AlBN2 in Pmm2 (at 4.5 GPa) was studied in r²SCAN+rVV10 (remark: doubtful), where its hole effective mass mh* harmonically averaged over directions equals 1.206 m_0.